r²SCAN on HSE06 geometries predicts that a rhodium-on-hafnium substitution (RhHf) in baddeleyite-type HfO2 (charge -2, spin 1/2, about C1 symmetry, nucleus: O with 2 Hf at 1.99 to 2.09 Å and 1 Rh at 2.02 Å, 2.02 Å from the atom with the most spin) has a CQ(¹⁷O) of -3.35 MHz and a Voronoi spin population of the atom of -0.005 electrons.